DFT results

DFT (LDA) gives GaIn2N3 in P-3m1 (at 20 GPa) a calculated smallest direct gap of 1.334 eV.